Compound; System; Theory; Remark; Result
clean Mo(110); "reaction MoO2Br2 → MoO2Br* + Br* at a full inhibitor layer of bis(dimethylamino)dimethylsilane (bound by SiMe2(NMe2)2 → SiC6H17N2* + ½ H2; 2.0 per nm²), less one molecule per cell,, 1.54 nm² cell"; rev-vdW-DF2//r²SCAN+rVV10; "not checked against measurements; other bonds change too"; reaction energy before product desorption, relative to the separated reactants -5.63 eV
the reaction cyclo[C(CH(CH)(CH2))CCHC(CH3)(O)CCH]* → CH3C(O)CCHC(CCH)CH(CH)CH2* on Ru(10-15); -; r²SCAN+rVV10//rev-vdW-DF2; not checked against measurements; ΔrE for separately adsorbed species -0.38 eV
MoNI2* → MoI2* + N* on the Mo/N-terminated β-Mo2N(001) surface; -; r²SCAN+rVV10//rev-vdW-DF2; "this method puts whole depositions too far uphill; the program warned about an electronic state"; ΔrE for separately adsorbed species 0.11 eV
clean W(110); "reaction [C6H4N3]H* + HfCl4 → [C6H4N3]HfCl3* + HCl at a full inhibitor layer of benzotriazole (bound by benzotriazole → C6H5N3*; 2.0 per nm²), 1.48 nm² cell"; r²SCAN+rVV10; not checked against measurements; "reaction energy before product desorption, relative to the separated reactants -0.30 eV; ΔE, separated reactants → separated products 0.17 eV"
otherwise hydrogen-terminated Si(001) 2x1 surface; "reaction GeCl2(g) → GeCl2* (addition to dangling bonds; the Ge atom bridges the two sites) at the two atoms of one dimer (bare Si and bare Si), 2.36 nm² cell"; rev-vdW-DF2//r²SCAN+rVV10; not checked against measurements; energy of reaction, from isolated reactants to product -1.49 eV
the reaction Al(acac)Cl* → Al(acac)* + Cl* on Al/Sc-terminated Al3Sc(111); acac: acetylacetonate; optB88-vdW//rev-vdW-DF2; this method puts whole depositions too far uphill; ΔrE for separately adsorbed species 0.18 eV
OSG (SiCOH) with two methyl groups per three Si atoms (modeled as Si27C18O45H54); reaction Si-O + H2S → Si-SH + H-O of one molecule with one Si-O bond, at one 1.62 Å bond picked as typical, with the attacked Si bonded to 4 O, and the leaving O to 2 Si at an angle of 139° to the bond; rev-vdW-DF2 on r²SCAN+rVV10 geometries; "the same calculation in r2SCAN+rVV10 missed its lab check on reaction energies; the glass is a bond-switching model"; overall reaction energy from the free gas molecule and guest-free glass to the product (negative if downhill) 0.71 eV
the reaction CuI* + H* → Cu* + HI* on Cu(111); -; rev-vdW-DF2; this method puts whole depositions too far uphill; ΔrE for separately adsorbed species 1.63 eV